Computed values

crystal	symmetry	system	theory	remark	result
first transition state in the aqueous cleavage of the Si-H bond of Si(OSiH3)(SiH3)2-H (a cluster model of silicon's native oxide) by HF	-	3 further explicit waters, etchant at 1 mol/L, associative path; at this point: Si-F forms and 2 H transfers	ωB97M-V/SMD//B3LYP-D4	-	Si-H Wiberg bond order (bond to the leaving group) 0.91; intrinsic atomic orbital charge on the central Si 0.69 e; intrinsic atomic orbital charge on the leaving H -0.16 e; Si-F Wiberg bond order (forming bond) 0.27
a-InGaZnO (In:Ga:Zn = 1:3:2)	-	O atom (bonded to 1 In, 1 Ga and 1 Zn; 3.62 Å from the defect) at interstitial H (charge +1; as a hydroxyl; nearest metals Zn at 2.5 Å, In at 2.5 Å, Ga at 2.5 Å, Zn at 2.6 Å and In at 2.7 Å)	r2SCAN meta-GGA	such values missed their lab check; a learned potential made the glass	quadrupole coupling C_Q of ¹⁷O -2.19 MHz; field-gradient asymmetry η 0.81
aqueous-phase reaction in which H2O2 oxidizes the Si-H bond of a Si(GeH3)(SiH3)(OH)-H cluster used to model SiGe	-	1 M etchant, +3 explicit H2O, multi-step oxidation	LC-ωPBE-D3(BJ)/SMD//B3LYP-D4	this method missed its lab check	Gibbs energy of the reactant complex relative to the separated reactants (25 °C) 23.3 kJ/mol; Gibbs energy of the intermediate relative to the separated reactants (adduct, 25 °C) 81.2 kJ/mol; Gibbs energy of the second transition state relative to the separated reactants (H-O forms, Si-H breaks, O-O breaks and H transfer, 25 °C) 145.1 kJ/mol; Gibbs energy of the product complex relative to the separated reactants (25 °C) -421.5 kJ/mol
SiH2(NMe2)2 adsorbed on bare Rh(111)	-	molecular adsorption, coverage 1.01 nm⁻²	r2SCAN+rVV10	at best metastable, as a reacted form is lower in r2SCAN+rVV10	deformation energy of the surface 0.02 eV; deformation energy of the adsorbate 0.15 eV; interaction energy of the deformed adsorbate and surface -1.43 eV; nonlocal dispersion term of the adsorption energy -0.67 eV
an isolated pair of neutral Os and Pb atoms	-	lowest electronic state found, relative to the separate atoms	scalar-relativistic Hartree-Fock	not checked against measurements	interaction energy (1 Å apart) 368.5 eV; interaction energy (1.1 Å apart) 238.2 eV
Ti	P6_3/mmc, no. 194	interstitial Cu (Cu_i) diffusion	RPBE on r2SCAN geometries	the same calculation in r2SCAN missed its lab check	energy of the highest saddle above the substitutional guest 2.10 eV
reaction IrCl3* + Si* → IrCl2* + SiCl* on Si-terminated IrSi(011) (axes b < a < c)	-	-	harmonic transition-state theory on RPBE//rev-vdW-DF2	the surface itself rearranges; a lower path, on which other bonds change too, may exist; the path may not begin at the reactant's pose	log10 of the backward rate constant in s⁻¹ (300 °C, per site at unit coverages) 4.0
Ga1 In1 O4 Zn1	R3m, no. 160	vanadium replacing Ga, ordered host, defect charge +2, defect density 1E20/cm³, carrier scattering of phonons omitted, direction-averaged	PBEsol (partly with r2SCAN force constants) + T-matrix and Boltzmann transport	the same calculation in r2SCAN missed its lab check on dopants that give free carriers; the defect's scattering is probably a little low; the real, disordered material conducts heat much less well	lattice thermal conductivity at 300 K (with only the defect's force-constant change) 21.1 W/(m K)
amorphous SiO2 with a surface fluorine density of 4.1 nm⁻²	-	C atom (in C4H12HfO4; bonded to 3 H and O; C-O 1.40 Å; one of 3 alike) of reacted Hf(OMe)4 (split into C3H9HfO3 (on O) and CH3O (on Si)), adsorbed at a surface density of 0.69 × 10¹⁴ per cm²	r2SCAN on r2SCAN+rVV10 geometries	one small patch, and a learned potential made the glass; the surface is metastable, as it has a lower form; other products may be lower	Bader charge of C (ground state) 0.52 e; Bader charge of C (with the core hole, counting its charge) -0.53 e; adsorbate's gain of Bader electrons with the core hole (which overstates the charge transfer) 0.09; range of the initial-state C 1s shifts over the like atoms (highest less lowest) 0.17 eV
second intermediate in the aqueous cleavage of the Si-Si bond of Si(OH)3-SiH2OH (a cluster model of silicon) by HF2⁻	-	3 further explicit waters, etchant at 1 mol/L, associative path; at this point: with the bond broken and a new group on the center	ωB97M-V/SMD//B3LYP-D4	-	intrinsic atomic orbital charge on the central Si 1.98 e; intrinsic atomic orbital charge on the leaving Si 0.18 e; Si-F Wiberg bond order (new bond) 0.61
Si(100)-(2×1), with one H on each dimer atom	-	etch step (*Si)2(*SiH)SiF + F2(g) → (*Si)2SiF2 + *SiHF (F2 breaking the Si-Si dimer bond), 1.18 nm² cell	RPBE//r2SCAN+rVV10	not checked against measurements	reaction energy (from the separated reactants to the product) -7.16 eV; reaction energy (from the separated reactants to the product, at the best site found) -7.16 eV
InF3(01-12)	-	reaction In* + 3 F* + 2 SiCl4(g) → In vacancy + InFCl2(g) + 2 SiFCl3(g) at a top In atom (originally bonded to 6 F), surface unit cell of 1.17 nm²	rev-vdW-DF2//r2SCAN+rVV10	r2SCAN+rVV10 missed its lab check on which materials etch	overall reaction energy per atom removed 2.13 eV